Computed values

DFT-HSE06 run on Pt2BiTe3 (space group P-3m1, #164), Pt(Te) (q = 0) defect, 36-atom cell, chemical potentials of the pure elements (remark: doubtful: it includes the strain energy of another functional's geometry) finished: formation energy E_f = 1.27 eV